Computed values

compound  system  functional  remark  result
C-O bond scission in adsorbed CO to give C* + O* on Al/Ir-terminated IrAl(110)  -  r2SCAN+rVV10//rev-vdW-DF2  not checked against measurements  surface reaction energy ΔE, each adsorbate in its own cell 1.54 eV
elementary step Mo(OH)* + * → MoO* + H* on tetragonal MoSi$_2$(112) with Si termination  -  rev-vdW-DF2  this method puts whole depositions too far uphill  surface reaction energy ΔE, each adsorbate in its own cell -0.34 eV
surface reaction SiH$_2$CH$_3$_ads → SiHCH$_3$_ads + H_ads on CoSi$_2$(110), Co/Si termination  -  r2SCAN+rVV10//rev-vdW-DF2  not checked against measurements  surface reaction energy ΔE, each adsorbate in its own cell -0.15 eV
the reaction cyclo[C(CHCH2)CHCHCHCH]* + O* → cyclo[C(CHCH)CHCHCHCH]* + OH* on Rh(211)  -  rev-vdW-DF2  not checked against measurements  surface reaction energy ΔE, each adsorbate in its own cell 0.13 eV
reaction Co(Me-amd)2* → Co(CH3NC(CH3)NCH2)(Me-amd)* + H* on Co/Si-terminated CoSi(100)  Me-amd: N,N'-dimethylacetamidinate  RPBE//rev-vdW-DF2  this method puts whole depositions too far uphill  surface reaction energy ΔE, each adsorbate in its own cell 0.54 eV
elementary step TiBr$_4$* → TiBr$_3$* + Br* on the Si-terminated (210) surface of TiSi (cell with b < c < a)  -  RPBE//rev-vdW-DF2  this method puts whole depositions too far uphill  surface reaction energy ΔE, each adsorbate in its own cell -0.53 eV
elementary step Ta(CH$_3$)$_3$Cl$_2$* + AlI$_3$* → Ta(CH$_3$)$_3$Cl* + AlClI$_3$* on Al-terminated Al$_3$Ta(110)  -  RPBE//rev-vdW-DF2  this method puts whole depositions too far uphill; an adsorbed state has a lower form, perhaps behind a barrier; a bond is so stretched that an adsorbate may be little more than its pieces  surface reaction energy ΔE, each adsorbate in its own cell -0.28 eV
a-Si$_3$N$_4$ with 4.3 NH$_2$/nm² and 4.3 NH/nm²  reaction [C2H3O2]* + WF6 → F* + [C2H3O2]WF5 at a full inhibitor layer of acetic acid (bound by AcOH + NH2* → C2H3O2* + NH3; 4.3 per nm²), in-plane cell area 1.16 nm²  r2SCAN+rVV10  not checked against measurements; its edge-sharing tetrahedra may be unusually reactive; one patch of a glass that a learned potential made; the slab has a lower form  E(separated products) − E(separated reactants) 0.00 eV
formation of Mo(OH)Cl$_2$* and NH* from Mo(NH)(OH)Cl$_2$* on the Mo/N-terminated (001) facet of β-phase Mo$_2$N  -  rev-vdW-DF2  this method puts whole depositions too far uphill; the program warned about an electronic state  surface reaction energy ΔE, each adsorbate in its own cell 0.42 eV
amorphous SiO$_2$ with 4.1 OH/nm²  reaction C5H13O3Si* + H* → C5H14O3Si at a full inhibitor layer of trimethoxy(propyl)silane (bound by Si(nPr)(OMe)3 + H* → SiC5H13O2* + CH4O; 2.8 per nm²), in-plane cell area 1.45 nm²  rev-vdW-DF2//r2SCAN+rVV10  r2SCAN+rVV10 missed its lab check on layers' densities and losses; one patch of a glass that a learned potential made; the slab has a lower form  E$_{rxn}$, adsorbed final state 2.40 eV; ΔE$_{rxn}$ to the separated products 3.32 eV; product desorption energy 0.92 eV
the reaction COOH* → CO2* + H* on Si-terminated Mo5Si3(110)  -  r2SCAN+rVV10//rev-vdW-DF2  not checked against measurements  surface reaction energy ΔE, each adsorbate in its own cell -0.37 eV
elementary step CHCC(O)CCHCHC* + * → CCHCHCC(C)O* + CH* on Ir(111)  -  rev-vdW-DF2  not checked against measurements  surface reaction energy ΔE, each adsorbate in its own cell -0.26 eV